Calculated properties

1. SiH3-covered Si-terminated CoSi2(111), in-plane cell area 1.12 nm²: rev-vdW-DF2 (remark: not checked against measurements) ΔEf per adsorbate at 0.9 nm^-2 vs. SiH4(g) and H2(g), mean -0.88 eV, ΔEf per adsorbate at 1.8 nm^-2 vs. SiH4(g) and H2(g), mean -0.89 eV, ΔEf per adsorbate at 2.7 nm^-2 vs. SiH4(g) and H2(g), mean -0.85 eV, ΔEf per adsorbate at 3.6 nm^-2 vs. SiH4(g) and H2(g), mean -0.81 eV, ΔEf per adsorbate at 4.5 nm^-2 vs. SiH4(g) and H2(g), mean -0.78 eV, ΔEf per adsorbate at 5.4 nm^-2 vs. SiH4(g) and H2(g), mean -0.72 eV
2. amorphous In-Ga-Zn oxide (In:Ga:Zn = 3:2:1), O atom (bonded to 3 In and 1 Zn; 3.87 Å from the defect) at interstitial H (charge +1; as a hydroxyl; nearest metals In at 2.6 Å, Ga at 2.6 Å, In at 2.8 Å, In at 3.1 Å and In at 3.1 Å): r²SCAN (remark: such values missed their lab check; a learned potential made the glass; includes a lasting rearrangement of the glass) ¹⁷O quadrupolar coupling constant C_Q 1.87 MHz, quadrupolar asymmetry parameter ηQ 0.56
3. initially bare amorphous InGaZnO4, after replacing 6.0 O per nm² by 2 F each, removal of one surface atom as InF3(g), 1.16 nm² cell: RPBE//r2SCAN+rVV10 (remark: not checked against measurements; an upper bound; one patch of a glass that a learned potential made) minimum removal energy over the sites sampled, any ligands coming from the surface 3.52 eV
4. first intermediate in the aqueous cleavage of the B-N bond of B(OH)2-NHBH2 (a cluster model of boron nitride) by HF with H3O⁺, 3 further explicit waters, etchant at 1 mol/L, its parts already together, associative path; at this point: adduct: B3LYP-D4/C-PCM B–N distance to the leaving group 1.510 Å, new B–F bond length 1.456 Å, ∠(new bond, bond to LG) 110 degrees
5. clean RuAl(110), surface Ru atom (bonded to 6 Al and 4 Ru, and to O of the adsorbate; level with the adsorbate-free surface's top heavy atom; one of 2 alike) beside reacted RuO4 (split into O2Ru (on Al and Ru) and 2 × O (on Al and Ru)), surface coverage 1.00 nm⁻²: RPBE ΔSCF on r2SCAN+rVV10 geometries (remark: its lab check passed, but had no case like this; other products may be lower) Ru 3d5/2 chemical shift referenced to the substrate's own Ru 3d5/2 line 0.29 eV
6. a free-standing (110) film of 6 cation layers cut from tetragonal (P42/nmc) ZrO2, indexed on a 3.6 × 3.6 × 5.2 Å cell, with 4 H2O taken up on each face per 26 Å² cell: r2SCAN+rVV10 (remark: not checked against measurements) layer-averaged bond length for cation layer 1 (layer 1 outermost, both faces averaged) 2.203 Å, layer-averaged bond length for cation layer 2 (layer 1 outermost, both faces averaged) 2.137 Å, layer-averaged bond length for cation layer 3 (layer 1 outermost, both faces averaged) 2.162 Å
7. gas-phase dissociative ionization e⁻ + InMe(PH3) → In(PH3)⁺ + CH3 + 2 e⁻: r2SCAN-D4//ωB97X-D3(BJ) (remark: not checked against measurements) thermochemical onset at 0 K 7.34 eV
8. elementary step Ta(CH3)3* + * → Ta(CH3)2* + CH3* on Al-terminated Al3Ta(110): rev-vdW-DF2 (remark: this method missed its lab check; the saddle has no imaginary mode on a rigid slab) forward activation barrier from the adsorbed reactant 0.65 eV